Formula & Symmetry & System & Method & Remark & Result \\
\hline
HfPd & P4/nmm & - & SOGGA & - & DOS near EF (about ±0.2 eV) 0.819 states/eV per atom \\
Li₂SiSSe₂ & Imm2 & on the lattice of Li2GeSSe2 & HSE06 & without LO-TO splitting & top zone-centre optical mode 492 1/cm \\